monoclinic Mo4S7Se (Pm), -1.5% biaxial strain in the (001) plane by GFN1-xTB (tight binding) (remark: doubtful: it relaxed to a cell whose proportions differ from the given one's by over 8%) -> calculated bandgap energy 1.13 eV